Simulation summary

GGA-PBEsol gives silica in I-42d an energy relative to the C2221 structure of -3.87 meV/atom.